formula & symmetry & system & method & remark & result & experimental value \\
\hline
gallium telluride & - & neutral Ga on the Te site in a sheet, 36-atom simulation cell & PBE & doubtful & total spin magnetic moment of the cell 1 μ_B & - \\
FeCo$_2$ & I4/mmm & - & EAM (force field) & - & atomic volume 11 Å³ per atom & - \\
YScInN$_3$ & - & (010)-oriented film, roughly 7 angstroms thick, using the ordered phase's crystallographic axes, outermost yttrium atoms replaced by gallium & rev-vdW-DF2 & - & E$_{vac}$ − E$_{CBM}$ 4.6 eV & - \\
rhombohedral CrCl3 & R-3 & sheet, 2 layers & r²SCAN & doubtful & conduction-band effective mass 5.17 m0 & - \\
Mo$_2$WC$_3$ & R32 & - & PBE & - & ΔE$_f$ -0.2 eV/atom & - \\
Nb2Cd3P4 & P-43m & Al substituting for Cd, 1 in 12 & r²SCAN & - & ΔE$_{sub}$ -1.0 eV & - \\
iridium oxide & P4$_2$/mnm & neutral H interstitial, 24-atom supercell, Ir-rich conditions & PBE & - & defect formation enthalpy ΔH$_f$ 0.2 eV & - \\
TiTaAl$_4$ & Amm2 & neutral Ti vacancy, 36-atom simulation cell & TPSS & - & D(E) averaged from about 0.4 eV below to about 0.4 eV above E$_F$ 0.430 states/eV per atom & - \\
MnFe2Si & Fm-3m & - & LDA & - & D(E) averaged from about 0.2 eV below to about 0.2 eV above E$_F$ 1.014 states/eV per atom; average band velocity magnitude at E$_F$ 1.351 10⁵ m/s; near-E$_F$ spin polarization 95.20 %; max. atomic spin moment m$_s$ 2.278 μ_B & - \\
Ti$_2$IrPtSi$_4$ & Pm & Hf atom occupying a Ti lattice site (site 1 of 2), 25% Hf-doped, at a (100) biaxial strain of +1.5% (ordered structure's axes) & LAK & - & D(E) averaged from about 0.4 eV below to about 0.4 eV above E$_F$ 0.403 states/eV per atom & - \\
CdHgZn$_2$S$_4$ & Cm & ε$_{biaxial}$ = +1%, strain plane (10$\bar{1}$0) & PBEsol & - & a-axis lattice constant 6.751 angstrom; cell parameter along the b axis 3.977 angstrom; c-axis length 13.22 angstrom & - \\
(11$\bar{2}$0) LuYO$_3$ surface & P3m1 & 7.2-Å-thick slab & BLYP & doubtful: it includes the strain energy of another functional's geometry & E$_{surf}$ 1.3 J/m² & - \\
NiPtPdAu & Cm & - & revPBE & doubtful: the average over energy may be far from the value at the Fermi level itself, and can even change the other way & D(E) averaged from about 0.4 eV below to about 0.4 eV above E$_F$ 1.276 states/eV per atom; near-E$_F$ spin polarization -49.89 % & - \\
silica & Ima2 & neutral O vacancy (site 1 of 3), 36-atom simulation cell & HSE06@PBE & - & calculated largest energy gap near the Fermi level 6.719 eV; calculated HOMO-LUMO gap 6.719 eV & undoped SiO2 (amorphous): band gap 8.9 eV (approximate) \\
TaTi3Si4 & Pmmm & neutral Si vacancy (site 1 of 2), 32-atom cell, from the pure elements & MACE-MPA-0 (machine-learned potential) & - & defect formation enthalpy ΔH$_f$ 1.6 eV & - \\
Al$_4$P$_3$As & Amm2 & Sn atom occupying an Al lattice site (next to 1 As and 3 P), 1 of 16 replaced & AM05 & doubtful: it includes the strain energy of another functional's geometry & ΔE$_{sub}$ 1.8 eV & - \\
zinc-blende magnesium selenide & - & - & PBE & - & atomic volume 27 Å³ per atom & - \\
ScAl$_5$In$_2$N$_8$ & P2/m & - & MACE-MPA-0 (machine-learned potential) & - & B$_0$ 221 GPa & - \\
yttrium niobate & P2/c & - & MACE-MPA-0 (machine-learned potential) & - & modulus of rigidity (Hill average) 59.62 GPa; E$_{Hill}$ 157.0 GPa; Poisson's ratio (Hill) 0.317; longitudinal wave velocity of the polycrystalline aggregate 6.446 km/s; polycrystalline shear wave velocity 3.340 km/s; Debye temperature (elastic) 476.7 K & - \\
(100) zirconium silicate surface & I$\bar{4}$m2 & 9.3-Å-thick slab & RPBE & - & ionization potential (IP) 5.2 eV & - \\
zinc-blende AlP & F-43m & - & LAK & - & atomic volume 21 Å³ per atom & - \\
SnSTe & P3m1 & Cl atom occupying a S lattice site (site 1 of 2), 1 of 8 replaced & PBE+D3(BJ) & - & a-axis lattice constant 3.897 angstrom; c-axis length 12.28 angstrom; doped-site bond distance d$_{avg}$, averaged over the 3 nearest neighbours 2.826 angstrom; change in average atomic volume 1.604 % & - \\
(11$\bar{2}$0) sodium tantalate surface & R3c & 8.2-Å-thick slab & rev-vdW-DF2 & - & ionization potential (IP) 6.8 eV & - \\
In$_3$P$_2$As & P$\bar{3}$m1 & - & MACE-MPA-0 (machine-learned potential) & - & ΔE$_f$ 0.0 eV/atom & - \\